Computed values

At the r2SCAN+rVV10 level, a free-standing HfO2 slab (parent phase: polar orthorhombic Pca21, orientation: (110), cation layers: 8) (polar axis c, with 1 H2O taken up on each face per 36 Å² cell) (remark: not checked against measurements) shows a longitudinal surface stress along the 5.04 Å edge of the surface cell (negative if compressive) of -1.88 N/m, a surface stress in the in-plane direction orthogonal to the 5.04 Å edge of the surface cell (positive values tensile) of 0.88 N/m and an absolute off-diagonal component of the surface stress tensor, with one axis along the 5.04 Å cell edge of 0.01 N/m.